Q: What does DFT-HSE06 give for the Be_In defect in bixbyite indium(III) oxide (charge +1, spin 1, on the In site with 6 O at a mean 2.19 Å, about C1 symmetry, nucleus: In with 6 O at 2.12 to 2.27 Å, 2.23 Å from the atom with the most spin) (remark: a lower, rearranged state exists; the isotropic part lacks core polarization)?
A: The principal ¹¹⁵In hyperfine value (smallest in size) is -35.2 MHz, the principal ¹¹⁵In hyperfine value (middle in size) is -36.3 MHz and the principal ¹¹⁵In hyperfine value (largest in size) is -39.5 MHz.